Computed values

crystal	symmetry	functional	result
Fe14IrGe	Cmmm	r²SCAN	mean Bader charge on iron atoms 0.11 e; mean Bader charge on iridium atoms -1.18 e; mean Bader charge on germanium atoms -0.32 e
Rh-Au-Zn-Ga compound Rh<sub>4</sub>AuZnGa<sub>2</sub>	P4/mmm	r²SCAN	mean Bader charge on rhodium atoms -0.38 e; mean Bader charge on gold atoms -0.32 e; mean Bader charge on zinc atoms 0.52 e; mean Bader charge on gallium atoms 0.66 e
yttrium sulfide (Y<sub>2</sub>S)	P4/nmm	r2SCAN+rVV10	mean Bader charge on sulfur atoms -1.74 e
Mg2TaNbN4	P2/m	r²SCAN	mean Bader charge on magnesium atoms 1.73 e; mean Bader charge on tantalum atoms 2.31 e; mean Bader charge on niobium atoms 2.06 e; mean Bader charge on nitrogen atoms -1.96 e
NbV<sub>2</sub>Se<sub>2</sub>S<sub>4</sub>	P3m1	r2SCAN+rVV10	mean Bader charge on niobium atoms 1.45 e; mean Bader charge on vanadium atoms 1.54 e; mean Bader charge on selenium atoms -0.71 e; mean Bader charge on sulfur atoms -0.78 e
rubidium yttrium fluoride (RbY<sub>3</sub>F<sub>10</sub>)	P6<sub>3</sub>mc	r²SCAN	mean Bader charge on rubidium atoms 0.92 e; mean Bader charge on yttrium atoms 2.41 e; mean Bader charge on fluorine atoms -0.82 e
bismuth scandium sulfide (BiScS<sub>3</sub>)	R3c	r²SCAN	mean Bader charge on bismuth atoms 1.43 e; mean Bader charge on scandium atoms 1.89 e; mean Bader charge on sulfur atoms -1.11 e
Na<sub>3</sub>Cr(BO<sub>3</sub>)(PO<sub>4</sub>)	P2<sub>1</sub>/m	r2SCAN+U	mean Bader charge on sodium atoms 0.89 e; mean Bader charge on chromium atoms 1.91 e; mean Bader charge on boron atoms 2.39 e; mean Bader charge on phosphorus atoms 3.88 e; mean Bader charge on oxygen atoms -1.55 e